Calculated properties

- Pd2P4S11O [P2]: MACE-MPA-0 (machine-learned potential) incompressibility 23 GPa
- Hf2TiMnAl3 [P6mm], +2% uniaxial strain along [11-20]: r²SCAN+rVV10 (remark: doubtful) atomic volume 17.3 Å³ per atom